At the r2SCAN+rVV10 with HSE06 band edges level, F-43m BeSe(110) on Fm-3m PbSe(100), fit 3 shows a valence band discontinuity ΔEv (positive if higher in the film) of -2.00 eV and a conduction band discontinuity ΔEc (positive if higher in the film) of 1.03 eV.
According to r2SCAN+rVV10 with HSE06 band edges, the I-42d silver indium selenide (101)/P-4m2 InGaSb2 (100) [zincblende (110)] heterointerface, coincidence cell 2 has a valence band discontinuity ΔEv (positive if higher in the film) of -0.863 eV and a conduction band discontinuity ΔEc (positive if higher in the film) of -0.0934 eV.
According to r2SCAN+rVV10 with HSE06 band edges, the I41/amd scandium vanadate (100)/I4/mcm thallium indium ditelluride (110) heterointerface has a valence band discontinuity ΔEv (positive if higher in the film) of -3.80 eV and a conduction band discontinuity ΔEc (positive if higher in the film) of -0.577 eV.
According to r2SCAN+rVV10 with HSE06 band edges, the Fm-3m lithium chloride (100)/Pm-3m barium stannate (100) heterointerface has a valence band discontinuity ΔEv (positive if higher in the film) of -0.269 eV and a conduction band discontinuity ΔEc (positive if higher in the film) of 5.04 eV.
At the r2SCAN+rVV10 with HSE06 band edges level, Pnma CaZrO3(001) on P-62m CaP(10-10) shows a valence band discontinuity ΔEv (positive if higher in the film) of -3.36 eV and a conduction band discontinuity ΔEc (positive if higher in the film) of 1.24 eV.
At the r2SCAN+rVV10 with HSE06 band edges level, the P42/mnm titanium dioxide (100)/P4/nmm NaMgAs (001) heterointerface shows a valence band discontinuity ΔEv (positive if higher in the film) of -2.96 eV and a conduction band discontinuity ΔEc (positive if higher in the film) of -1.34 eV.
At the r2SCAN+rVV10 with HSE06 band edges level, the Fm-3m xenon (111)/P-3m1 SrMg2Bi2 (0001) heterointerface shows a valence band discontinuity ΔEv (positive if higher in the film) of -4.79 eV and a conduction band discontinuity ΔEc (positive if higher in the film) of 1.62 eV.
At the r2SCAN+rVV10 with HSE06 band edges level, the P21/m hafnium triselenide (001)/F-43m ErNiSb (110) heterointerface (remark: 4f levels left out) shows a valence band discontinuity ΔEv (positive if higher in the film) of -0.854 eV and a conduction band discontinuity ΔEc (positive if higher in the film) of -0.425 eV.
At the r2SCAN+rVV10 with HSE06 band edges level, the P63/mmc tungsten diselenide (0001)/P-4m2 InGaAs2 (112) [zincblende (110)] heterointerface shows a valence band discontinuity ΔEv (positive if higher in the film) of -0.198 eV and a conduction band discontinuity ΔEc (positive if higher in the film) of 0.658 eV.
According to r2SCAN+rVV10 with HSE06 band edges, R-3m Al4C3(0001) on Pnma LaYO3(110) has a valence band discontinuity ΔEv (positive if higher in the film) of 2.07 eV and a conduction band discontinuity ΔEc (positive if higher in the film) of -2.14 eV.
According to r2SCAN+rVV10 with HSE06 band edges, the P-3m1 CaCd2As2 (0001)/P63/mmc molybdenum diselenide (0001) heterointerface has a valence band discontinuity ΔEv (positive if higher in the film) of 1.09 eV and a conduction band discontinuity ΔEc (positive if higher in the film) of 0.593 eV.
At the r2SCAN+rVV10 with HSE06 band edges level, the Fm-3m strontium fluoride (110)/I-42d copper gallium sulfide (101) heterointerface shows a valence band discontinuity ΔEv (positive if higher in the film) of -4.55 eV and a conduction band discontinuity ΔEc (positive if higher in the film) of 2.33 eV.
At the r2SCAN+rVV10 with HSE06 band edges level, the F-43m LuNiSb (110)/Fm-3m lead selenide (110) heterointerface shows a valence band discontinuity ΔEv (positive if higher in the film) of 0.957 eV and a conduction band discontinuity ΔEc (positive if higher in the film) of 0.990 eV.
According to r2SCAN+rVV10 with HSE06 band edges, the I4/mmm Ca4Sb2O (001)/Fd-3m silicon (111) heterointerface, coincidence cell 3 has a valence band discontinuity ΔEv (positive if higher in the film) of -0.763 eV and a conduction band discontinuity ΔEc (positive if higher in the film) of -0.515 eV.
At the r2SCAN+rVV10 with HSE06 band edges level, the P4/nmm tungsten trioxide (001)/Pnma strontium carbonate (101) heterointerface shows a valence band discontinuity ΔEv (positive if higher in the film) of -1.12 eV and a conduction band discontinuity ΔEc (positive if higher in the film) of -5.85 eV.
At the r2SCAN+rVV10 with HSE06 band edges level, the P63/mmc BaAgP (10-10)/P42/mnm magnesium tantalate (100) heterointerface shows a valence band discontinuity ΔEv (positive if higher in the film) of 4.03 eV and a conduction band discontinuity ΔEc (positive if higher in the film) of 0.323 eV.
According to r2SCAN+rVV10 with HSE06 band edges, the R-3m NaRhO2 (10-14)/Fm-3m magnesium oxide (100) heterointerface has a valence band discontinuity ΔEv (positive if higher in the film) of 1.41 eV and a conduction band discontinuity ΔEc (positive if higher in the film) of -2.04 eV.
At the r2SCAN+rVV10 with HSE06 band edges level, the Pnnm ruthenium diphosphide (010)/I-42d copper gallium diselenide (103) heterointerface shows a valence band discontinuity ΔEv (positive if higher in the film) of -0.487 eV and a conduction band discontinuity ΔEc (positive if higher in the film) of -0.805 eV.
According to r2SCAN+rVV10 with HSE06 band edges, the Fm-3m cadmium oxide (100)/P-43m copper niobium sulfide (100) heterointerface has a valence band discontinuity ΔEv (positive if higher in the film) of -0.0240 eV and a conduction band discontinuity ΔEc (positive if higher in the film) of -1.72 eV.
At the r2SCAN+rVV10 with HSE06 band edges level, the Fd-3m zinc gallate (100)/Pnnm iron diarsenide (101) heterointerface shows a valence band discontinuity ΔEv (positive if higher in the film) of -2.78 eV and a conduction band discontinuity ΔEc (positive if higher in the film) of 0.316 eV.
At the r2SCAN+rVV10 with HSE06 band edges level, Fm-3m NaI(110) on I-42d CuGaSe2(110) shows a valence band discontinuity ΔEv (positive if higher in the film) of -1.71 eV and a conduction band discontinuity ΔEc (positive if higher in the film) of 1.39 eV.
At the r2SCAN+rVV10 with HSE06 band edges level, the P4/nmm praseodymium oxychloride (001)/F-43m indium phosphide (100) heterointerface (remark: 4f levels left out) shows a valence band discontinuity ΔEv (positive if higher in the film) of -2.61 eV and a conduction band discontinuity ΔEc (positive if higher in the film) of 1.90 eV.
At the r2SCAN+rVV10 with HSE06 band edges level, the P21/m Zn3Mo2O9 (101)/P42/mnm titanium dioxide (110) heterointerface shows a valence band discontinuity ΔEv (positive if higher in the film) of 0.183 eV and a conduction band discontinuity ΔEc (positive if higher in the film) of 1.21 eV.
According to r2SCAN+rVV10 with HSE06 band edges, the P4/nmm praseodymium oxychloride (001)/I4mm PZT 50/50 (110) [perovskite (100)] heterointerface (remark: 4f levels left out) has a valence band discontinuity ΔEv (positive if higher in the film) of -2.69 eV.
According to r2SCAN+rVV10 with HSE06 band edges, the Pa-3 platinum diphosphide (110)/I-42d copper indium diselenide (110) heterointerface has a valence band discontinuity ΔEv (positive if higher in the film) of -0.0914 eV and a conduction band discontinuity ΔEc (positive if higher in the film) of 0.924 eV.
At the r2SCAN+rVV10 with HSE06 band edges level, the P4/nmm Bi2OS2 (001)/Pnnm calcium chloride (010) heterointerface shows a valence band discontinuity ΔEv (positive if higher in the film) of 2.25 eV and a conduction band discontinuity ΔEc (positive if higher in the film) of -3.86 eV.
At the r2SCAN+rVV10 with HSE06 band edges level, the R-3m LiRhO2 (10-14)/F-43m niobium iron antimonide (100) heterointerface shows a valence band discontinuity ΔEv (positive if higher in the film) of -0.341 eV and a conduction band discontinuity ΔEc (positive if higher in the film) of 1.79 eV.
At the r2SCAN+rVV10 with HSE06 band edges level, Fm-3m SrF2(111) on R-3m RbYS2(0001) shows a valence band discontinuity ΔEv (positive if higher in the film) of -6.77 eV and a conduction band discontinuity ΔEc (positive if higher in the film) of -0.921 eV.
According to r2SCAN+rVV10 with HSE06 band edges, Pnma SrY2O4(001) on Fm-3m CaO(100) has a valence band discontinuity ΔEv (positive if higher in the film) of -0.298 eV and a conduction band discontinuity ΔEc (positive if higher in the film) of -0.309 eV.
According to r2SCAN+rVV10 with HSE06 band edges, the P4/nmm neodymium oxychloride (001)/F-43m indium phosphide (110) heterointerface (remark: 4f levels left out) has a valence band discontinuity ΔEv (positive if higher in the film) of -2.42 eV and a conduction band discontinuity ΔEc (positive if higher in the film) of 2.13 eV.
According to r2SCAN+rVV10 with HSE06 band edges, I-42d ZnSnAs2(110) on Fm-3m Cs2ZrCl6(110) has a valence band discontinuity ΔEv (positive if higher in the film) of 3.08 eV and a conduction band discontinuity ΔEc (positive if higher in the film) of -1.20 eV.
According to r2SCAN+rVV10 with HSE06 band edges, the Pmc21 ScAlN2 (100) [wurtzite (11-20)]/Fd-3m magnesium orthogermanate (111) heterointerface has a valence band discontinuity ΔEv (positive if higher in the film) of 1.70 eV and a conduction band discontinuity ΔEc (positive if higher in the film) of 0.664 eV.